Computed values

Within MACE-MPA-0 (machine-learned potential), the neutral O interstitial (O_i) in B1 InN (supercell of 32 atoms, under nitrogen-rich conditions) is found to have a formation energy of 0.40 eV.
Within r²SCAN, a neutral vacant Ga site (VGa) (next to 2 N) in Ga3AlN2P2 in Cm (32-atom cell, μi = μi(pure element)) is found to have a formation energy of 3.64 eV.